Compound & System & Method & Remark & Result \\
\hline
TaB2(10-11) (P6/mmm)/Zn2SiO4(21-31) (R-3) interface & - & r²SCAN+rVV10 with HSE06 band edges & this method failed a lab check: a barrier's change between two metals on one substrate & Schottky barrier to the conduction band 1.45 eV; Schottky barrier to the valence band 3.40 eV \\
Au(111)/SrHfO3(001) & - & r²SCAN+rVV10 with HSE06 band edges & - & Schottky barrier to the conduction band 2.82 eV \\
Sb_(Ge,Si) at the PtSi(110)/Si0.5Ge0.5(111) interface & 0.63 x 10^14 cm^-2 & r²SCAN & the reference site may not be converged; an idealized interface; this method failed its lab check & E(solute at interface) − E(solute in bulk Si0.5Ge0.5) -0.86 eV; E(solute at interface) − E(solute in bulk PtSi) -1.82 eV \\
ScAl3(100) (Pm-3m)/PbTe(100) (Fm-3m) interface & - & r²SCAN+rVV10 & this method failed a lab check: work of separation & ideal work of separation 1.12 J m⁻² \\